Calculated properties

At the vdW-DF3-opt1 level, Ba₂SrPbS₄ (space group P2/m) (remark: doubtful) shows an orientationally averaged effective hole mass (harmonic average) of 0.569 mₑ.
According to rVV10, HfMo₄Se₉Te (space group P3m1) has a volume per atom of 22.4 Å3/atom.
According to DFT-HSE06, BeZn3Te4 (space group Pm) has a calculated electronic band gap of 2.60 eV.
At the DFT (LDA) level, Ba₂CuO₄ (space group I4/mmm) shows a calculated electronic band gap of 0.00 eV.
According to DFT-PBEsol, Pb₅SSe₃Te (space group R3m) has a ΔHf of -0.50 eV atom⁻¹.
According to DFT-HSE06, GaAl₃AsSb₃ (space group Amm2) (external pressure of 2 GPa) has a largest Sb–ligand distance in the first coordination shell of 2.646 Å and a relative volume change of -3.139 %.
According to DFT-PBEsol, Zr₂CB (space group P4mm) has a second-order elastic constant C33 of 445.9 GPa, a second-order elastic constant C44 of 104.0 GPa, a Poisson's ratio (Voigt–Reuss–Hill average) of 0.233, a polycrystalline longitudinal sound velocity of 7.646 km/s, an aggregate shear-wave velocity VS of 4.510 km/s and a θD^el of 625.3 K.
According to PET-MAD-S 1.6 (machine-learned potential), RaAsH (space group R3m) (remark: doubtful: it relaxed to a cell whose proportions differ from the given one's by over 8%) has a volume per atom of 27.2 Å3/atom.